DFT results

r2SCAN meta-GGA run on Al vacancy near the interface of SiO2 deposited on the polar faces of Al0.25Ga0.75N, site 5.9 Å inside Al0.25Ga0.75N from interface 1, where the metal face (0001) of Al0.25Ga0.75N meets SiO2, with 4 N nearest neighbours (remark: one site in one model; a broken-symmetry spin state; the same calculation in HSE06 missed its lab check) finished: thermodynamic charge-state transition energy (0/-1) from the valence band top of Al0.25Ga0.75N = 0.60 eV
r2SCAN meta-GGA run on P-for-Si substitution at a Si dangling bond with three N back-bonds near the interface of Si3N4 on polar Al0.25Ga0.75N surfaces, a-Si3N4/Al0.25Ga0.75N(000-1) N-face, interface 2, 5.1 Å into the a-Si3N4 (remark: one site in one model; the same calculation in HSE06 missed its lab check) finished: thermodynamic charge-state transition energy (0/-1) from the valence band top of Al0.25Ga0.75N = 2.70 eV